DFT results

Calculations on orthorhombic YIn (space group Cmcm) with r2SCAN yield a unscreened plasma energy of free electrons of 3.23 eV, a least unscreened plasma energy over polarisations of 2.57 eV, a lowest plasmon of 12.13 eV, a plasmonic quality −ε1/ε2 at 633 nm of 0.01, a sunlight absorbed by an opaque piece of 51 % and a daylight through a 10 nm film of 40 %.

With r2SCAN, we obtain for tetragonal Hf2GeSb3 (space group P-4m2) a unscreened plasma energy of free electrons of 3.62 eV, a least unscreened plasma energy over polarisations of 2.11 eV, a lowest plasmon of 17.13 eV, a sunlight absorbed by an opaque piece of 47 %, a daylight through a 10 nm film of 18 % and a width of hyperbolic range of 0.00 eV.

Calculations on tetragonal Hf2MnRu (space group P4/mmm) with r2SCAN yield a unscreened plasma energy of free electrons of 3.37 eV, a least unscreened plasma energy over polarisations of 2.84 eV, a lowest plasmon of 13.23 eV, a plasmonic quality −ε1/ε2 at 633 nm of 0.03, a sunlight absorbed by an opaque piece of 41 % and a daylight through a 10 nm film of 24 %.

With r2SCAN, we obtain for rhombohedral Ag2Zn5 (space group R-3m) a unscreened plasma energy of free electrons of 8.48 eV, a least unscreened plasma energy over polarisations of 8.22 eV, a lowest plasmon of 10.75 eV, a plasmonic quality −ε1/ε2 at 633 nm of 0.86, a sunlight absorbed by an opaque piece of 22 % and a daylight through a 10 nm film of 16 %.